First-principles data

- monoclinic Sc6CP2 (100) (space group P21/c, monoclinic): DFT-r2SCAN E_vac − EF 2.82 eV
- triclinic CaLaFeSbO6 (space group P1, triclinic): r2SCAN+U, with HSE06's ε∞ maximum thickness-extensional electromechanical coupling k_t² 0.1 %, maximum piezoelectric voltage constant g33 14.6 mV m/N, maximum energy harvesting figure of merit e31,f²/ε 0.5 GPa, k²_max (thickness-shear mode) 0.3 %